First-principles data

When CHOH coadsorbed with acac on Rh(211) (acac preadsorbed at 1.7 nm⁻²) (1.78 nm² cell, acac: acetylacetonate) is calculated with r²SCAN+rVV10//rev-vdW-DF2 (remark: the same calculation in rev-vdW-DF2 missed its lab check on clean surfaces; the slab's lower magnetic state isn't used), the ΔE_form with CH4, H2O and H2 gases as the energy reference is 0.76 eV.
When a substitutional tellurium impurity complexed with a substitutional platinum impurity in elemental silicon-I (total magnetization (μB): 1 for q = +1, 0 for q = 0) is calculated with HSE06 hybrid DFT (remark: the spin is unsure; such values missed their lab check), the photoluminescence linewidth at 0 K for recombination of a conduction-band electron with the defect in charge state +1 is 0.10 eV and the emission linewidth at 0 K for hole capture by the 0 charge state is 0.12 eV.
We ran r2SCAN meta-GGA on a free-standing 0.56 nm diameter [100] nanowire of titanium monoaluminide (TiAl) in P4/mmm (4-atom-cell indexing, 6-atom period of composition Al3Ti3, T = 300 K, transport along the wire axis) (remark: not checked against measurements; magnetic here, unlike the bulk, perhaps spuriously; functionals differ widely on its moments; another spin state competes) and found that its ballistic conductance at -0.2 eV relative to the Fermi level is 1.89 G₀, its ballistic conductance at -0.1 eV relative to the Fermi level is 1.14 G₀, its ballistic conductance at +0.1 eV relative to the Fermi level is 1.22 G₀ and its ballistic conductance at +0.2 eV relative to the Fermi level is 1.49 G₀.
When a beryllium-on-gallium substitution in β-gallium sesquioxide (charge +1, spin 1, on the Ga site with 4 O at a mean 1.84 Å, about C1 symmetry, nucleus: Be with 4 O at 1.59 to 1.79 Å, part of the defect, 1.79 Å from the atom with the most spin) is calculated with HSE06 hybrid DFT (remark: a lower, rearranged state exists), the atomic p spin population ρp (PAW sphere) is -0.013 electrons.
When the Mo-O pair (Mo on Al's site and interstitial O) in aluminium (Al) in Fm-3m (supercell, N_sites = 108) is calculated with RPBE on rescaled r²SCAN geometries (remark: not checked against measurements; may not be converged with the k-mesh; only an order of magnitude, with no vibrational entropy), the log10 of the equilibrium association constant K = [XY]/([X][Y]) in dilute solution at 100 °C (pair and free-solute concentrations per host atom) is 1.6 and the log10 of the equilibrium association constant K = [XY]/([X][Y]) in dilute solution at 400 °C (pair and free-solute concentrations per host atom) is 1.4.
When the clean m-WO3(001) surface with an adsorbed Ir_2 cluster (minimum-energy surface-parallel geometry) is calculated with r²SCAN+rVV10 (remark: an atom lies within the surface), the r_min(Ir-Ir) within the cluster is 2.49 Å, the distance to the nearest surface O atom is 1.99 Å, the net Bader charge of the cluster is 1.15 e, the net spin magnetisation of the cluster by Hirshfeld partitioning is 0.9 μB and the cluster adhesion energy referenced to the unrelaxed gas-phase cluster in its supported shape (positive means bound) is 4.78 eV.
We ran RPBE//r²SCAN+rVV10 on the reaction Co* + 2 HCl(g) + CO(g) → Co vacancy holding 2 H + CoCl2(CO)(g) at a top Co atom (originally bonded to 5 O) on clean CoO(100) (surface area of 1.42 nm² per cell) (remark: not checked against measurements; a structure isn't fully relaxed; another spin state is close in energy) and found that its ΔE_rxn per atom removed (overall reaction) is -1.49 eV.
We ran DFT (PBEsol) on the band of the Si-O stretch of O bonded to Hf and Si (mixed with the Si-O stretch of OH bonded to Si; the higher in wavenumber of 2 such; one mode per cell) at the reacting site after the step O-H* + O-Hf(C5H5)(NMe2)2* → (O)2Hf(C5H5)(NMe2)* + HNMe2 (earlier: HfCp(NMe2)3 binds at O-H and loses NMe2 as HNMe2) on a-SiO2 terminated by OH at an areal density of 4.1 nm⁻² (in-plane cell area of 1.5 nm²) (remark: not checked against measurements; one small patch, and a learned potential made the glass; the product may have lower forms) and found that its IR intensity per cell with the field normal to the surface is 410 km/mol.
We ran rev-vdW-DF2 on SiCl2N(CH3)2* on NiSi(010) (Ni/Si termination, cell with b < a < c) (remark: this method missed its lab check) and found that its formation energy against CH4(g), NH3(g), SiH4(g), HCl(g) and H2(g) is -1.85 eV.
We ran LAK on r²SCAN geometries on a Ga atom (bonded to 4 O; 2.25 Å from the defect) at an O vacancy (charge +2; the missing O was bonded to 3 Ga; nearest metals Ga at 1.8 Å, Ga at 1.8 Å, Ga at 2.3 Å, Zn at 3.3 Å and Zn at 3.4 Å) in amorphous gallium zinc oxide with an atomic Ga:Zn ratio of 1:1 (remark: such values missed their lab check; a learned potential made the glass; includes a lasting rearrangement of the glass) and found that its ⁷¹Ga quadrupole coupling constant (C_Q) is 15.2 MHz.
When F on O's site in amorphous Ga-Zn oxide (Ga:Zn = 5:1) (mean over sites) is calculated with r2SCAN meta-GGA (remark: a learned potential made the glass; not checked against measurements; a lower hop is often missed; one hop doesn't show how mobile it is), the minimum hopping barrier Eb of F in charge state +1 is 1.26 eV.
When an O atom (bonded to 3 Ga; 3.99 Å from the defect) at interstitial H (charge -1; as a hydroxyl; nearest metals Zn at 2.4 Å, Ga at 2.4 Å, Zn at 2.5 Å, Zn at 2.6 Å and Ga at 2.6 Å) in amorphous indium gallium zinc oxide with an atomic ratio of In:Ga:Zn = 1:3:6 is calculated with HSE06 on r²SCAN geometries (remark: such values missed their lab check; a learned potential made the glass; metals trap two of the electrons, and in HSE06 such forms are almost never as stable as charge +1; includes a lasting rearrangement of the glass), the electric quadrupole coupling constant C_Q of the O-17 nucleus is 6.39 MHz.
We ran DD-PBE0 on HSE06 geometries on a substitutional mercury impurity in diamond-cubic germanium in Fd-3m (at the measured lattice, charge -1, spin 1/2, about Cs symmetry, nucleus: Ge with 3 Ge at 2.42 to 2.45 Å and 1 Hg at 2.51 Å, 4.1 Å from the atom with the most spin, mean of 2 alike) (remark: probably depends on the cell's size; sensitive to the k-mesh) and found that its integrated spin magnetization in the atom's Voronoi volume is 0.037 electrons.
We ran r²SCAN-D4/SMD//B3LYP-D4 on the Si–H bond-breaking reaction of Si(SiH3)3–H, a cluster model for Si, with F⁻(aq) (extra explicit waters: 2, etchant: 1 M, mechanism: associative) (remark: this method missed its lab check; the change with temperature is unreliable) and found that its log10 of the per-bond transition state theory rate in s⁻¹ at 80 °C in 1 M etchant is -2.0.
When Co substituting for Sc at the Σ11 (113)[1-10] symmetric tilt grain boundary of L1₂ Al3Sc (0.9 solute atoms/nm²) is calculated with r2SCAN meta-GGA, the minimum Co-Al distance is 2.42 Å, the Bader charge qB of the Co impurity is -2.00 e and the expansion normal to the boundary relative to the clean boundary is -0.07 Å.
When a carbon-on-nitrogen substitution complexed with a carbon-on-boron substitution in c-boron nitride (charge 0, C3v symmetry, atom: one of the defect's two C, with 1 C and 3 B as neighbours) is calculated with r2SCAN meta-GGA, the largest principal self-force constant with all other atoms frozen is 45.0 eV/Å², the middle eigenvalue of the on-site force-constant matrix with all other atoms held fixed is 44.7 eV/Å² and the on-site force constant along the softest direction (all other atoms fixed) is 44.6 eV/Å².
We ran HSE06 hybrid DFT on C on Al's site in wurtzite AlN in P63mc (net spin 0 μB at charge +1 and 1 μB at charge 0) (remark: one vibration describes it poorly; from an extrapolated curve; such values missed their lab check) and found that its Huang–Rhys factor in charge state 0, starting from the geometry of charge state +1 is 58.
We ran rev-vdW-DF2 on the dissociation step *CH3CH → *CH3 + *CH on the (110) facet of RuAl terminated by both Al and Ru (remark: this method missed its lab check) and found that its energy barrier for the surface reaction from the adsorbed initial state is 0.99 eV.
When randomly placed Mo atoms on Cu sites in copper (Cu) in Fm-3m (2.9 defects per 100 lattice sites, initialized ferromagnetically, no phonons, orientationally averaged) is calculated with LDA + Kubo-Greenwood on PBEsol geometries (remark: over 15% unsure, as the sampled cells differ; relaxed without spin), the spin-resolved residual resistivity for spin aligned with the starting magnetization is 82 μΩ·cm and the spin-resolved residual resistivity for spin opposite to the starting magnetization is 82 μΩ·cm.
We ran DFT (PBEsol) on Nb_3 cluster on the clean Ti-terminated TiN(111) surface (minimum-energy configuration found, non-reacted with the surface) (remark: the same calculation in r2SCAN+rVV10 missed its lab check; includes a change of the slab's own moment; the slab's magnetism may be an artefact) and found that its average adatom–adatom binding energy per atom of the cluster, isolated-adatom reference (positive = attractive) is 0.86 eV and its formation energy per atom with respect to bulk metal is 0.94 eV.
When the recoil ejection of N from the surface of initially bare Mo(110), then modified (added N: 14.3 per nm²) (kick along the outward normal to the N atom, which has 2 N-Mo bonds to the surface and is outermost, 0.84 nm² cell at 0 K, one trajectory after a recoil of 8.372 eV) is calculated with r²SCAN molecular dynamics, the restoring force F acting on the recoiling N atom at 68.85 fs is 0.17 eV/Å.
We ran ωB97M-V/SMD//B3LYP-D4 on the aqueous cleavage of the Si-N bond of the silicon oxynitride cluster model Si(OSiH3)2(NH2)-NHSiH3 by HF2⁻ with NH4⁺ (3 additional explicit water molecules, 1 M preassociated etchant, associative pathway) (remark: this method missed its lab check; probably overstates the barrier, as another protonated group would leave first; ωB97M-V's Si-N barriers are far below those from measured etch rates) and found that its ΔG‡ component at 25 °C from the electronic energy in vacuum is 19.5 kJ mol⁻¹, its ΔΔG‡_solv (continuum model, 25 °C) is 20.1 kJ mol⁻¹, its zero-point vibrational energy (ZPVE) contribution to the Gibbs energy of activation at 25 °C is -6.7 kJ mol⁻¹, its ΔH_therm contribution to ΔG‡(25 °C) is 1.1 kJ mol⁻¹ and its entropy term (-TΔS) of the free energy barrier at 25 °C is -2.2 kJ mol⁻¹.
We ran harmonic transition-state theory on rev-vdW-DF2 on the reaction Ir(cyclo[CCHCHCHCH])* → Ir* + cyclo[CCHCHCHCH]* on Ir(211) (remark: this method missed its lab check on barriers; an adsorbate's ring lies on the surface, and has nearly left its metal) and found that its 200 °C forward rate constant, log10(k/s⁻¹) is -1.5, its 300 °C forward rate constant, log10(k/s⁻¹) is 1.1 and its 400 °C forward rate constant, log10(k/s⁻¹) is 2.9.
When a single Nb adatom at a close-packed step of V(110) is calculated with r²SCAN+rVV10 (remark: this method missed its lab check on barriers), the Ed for hopping along the lower side of the step edge is 0.327 eV, the hopping barrier for interlayer transport down the step, measured from the upper-edge site is 1.675 eV and the activation energy for step descent via the exchange mechanism, starting at the upper edge is 0.288 eV.